Computed values

Task: estimate the r²SCAN result for NaMnZnIn14As16 (No. 5).
Answer: maximum on-site magnetic moment 4.03 μ_B, magnetization 0.05 T, magnitude of the spin polarization at the Fermi level 66 % and energy gain of the FM state over the most stable alternative spin configuration 47 meV per magnetic atom

Q: What does r2SCAN+U give for NiTi(PO4)2 (No. 146)?
A: The maximum on-site magnetic moment is 1.76 μ_B, the magnetization is 0.00 T and the energy gain of the FM state over the most stable alternative spin configuration is -2 meV per magnetic atom.

Q: What does r²SCAN give for NaSc4N3 (No. 166) (remark: the magnetic order is undecided)?
A: The maximum on-site magnetic moment is 0.16 μ_B, the magnetization is 0.00 T, the magnitude of the spin polarization at the Fermi level is 0.00 % and the energy gain of the FM state over the most stable alternative spin configuration is -3 meV per magnetic atom.

Q: What does r2SCAN+U give for CoHf4(AsO4)6 (No. 148) (remark: the magnetic order is undecided)?
A: The maximum on-site magnetic moment is 2.69 μ_B, the magnetization is 0.07 T and the energy gain of the FM state over the most stable alternative spin configuration is 0.0 meV per magnetic atom.

Task: estimate the r²SCAN result for FeCoGa2 (P4/mmm).
Answer: maximum on-site magnetic moment 2.29 μ_B, magnetization 0.00 T and magnitude of the spin polarization at the Fermi level 0.00 %

Task: estimate the r2SCAN+rVV10 result for Mg7Hg7ZnTcSe8S8 (No. 6).
Answer: maximum on-site magnetic moment 0.55 μ_B, magnetization 0.00 T, magnitude of the spin polarization at the Fermi level 0.00 % and energy gain of the FM state over the most stable alternative spin configuration -13.5 meV per magnetic atom

Q: What does r²SCAN give for AlV4SiO8 (No. 216)?
A: The maximum on-site magnetic moment is 1.89 μ_B, the magnetization is 0.00 T, the magnitude of the spin polarization at the Fermi level is 0.00 % and the energy gain of the FM state over the most stable alternative spin configuration is -338 meV per magnetic atom.

Q: What does r²SCAN give for V5Ni2Ru (No. 25) (remark: the magnetic order is undecided)?
A: The maximum on-site magnetic moment is 0.54 μ_B, the magnetization is 0.00 T, the magnitude of the spin polarization at the Fermi level is 0.00 % and the energy gain of the FM state over the most stable alternative spin configuration is -3 meV per magnetic atom.

Task: estimate the r²SCAN result for LaNiRu (No. 74) (remark: the magnetic order is undecided).
Answer: maximum on-site magnetic moment 0.15 μ_B, magnetization 0.03 T, magnitude of the spin polarization at the Fermi level 13 % and energy gain of the FM state over the most stable alternative spin configuration 2 meV per magnetic atom

Task: estimate the r2SCAN+rVV10 result for SrLaMgFeO6 (No. 8).
Answer: maximum on-site magnetic moment 2.34 μ_B, magnetization 0.00 T and energy gain of the FM state over the most stable alternative spin configuration -16 meV per magnetic atom

Q: What does r2SCAN+rVV10 give for Ba3SbTe (P3m1)?
A: The maximum on-site magnetic moment is 0.07 μ_B, the magnetization is 0.00 T and the magnitude of the spin polarization at the Fermi level is 0.00 %.

Task: estimate the r²SCAN result for TiB3O6 (No. 62).
Answer: maximum on-site magnetic moment 0.42 μ_B, magnetization 0.00 T and energy gain of the FM state over the most stable alternative spin configuration -51 meV per magnetic atom